First-principles data

Formula; Symmetry; System; Method; Remark; Calculated electronic band gap [eV]; experiment
B₂C₂Y(101) surface; I4/mcm, tetragonal; 6.4 Å film; HSE; -; 0.0; bulk B2C2Y (phase not stated): band gap 0 eV (a metal, no gap)
BiCa₂F(110) surface; P2₁/c, monoclinic; 10.6 Å film; GGA-PBEsol; -; 0.9; -
Ca₄NPd₂(100) surface; I4/mmm, tetragonal; 9.3 Å film; rev-vdW-DF2; -; 0.0; -
Br₆Cu₂Mo; R3̄, rhombohedral; two-dimensional crystal, 2 layers; HSE06+D3(BJ); doubtful; 0.4; -